DFT results

Within PET-OMat-S (machine-learned potential), BiMnO3 (bismuth manganese trioxide) (No. 160) (-3% biaxial strain in the (11-20) plane, other dimensions held) is found to have an energy relative to the unstrained structure of 16.19 meV/atom and a direction-averaged in-plane stress σ_ip (positive for tension) of -7.000 GPa.

AsGa6P5 (No. 25) (+0.8% biaxial strain in the (100) plane) was studied in PBEsol+D3(BJ), where its energy relative to the unstrained structure equals 1.404 meV/atom and its direction-averaged in-plane stress σ_ip (positive for tension) equals 1.434 GPa.